Calculated properties

LiBO2 (Cc); r2SCAN for the defects, against the other code's G0W0 band edges; p-type pinning level above the G0W0 valence band edge: 2.45 eV; depth of the n-type pinning level below the G₀W₀ quasiparticle CBM: 5.12 eV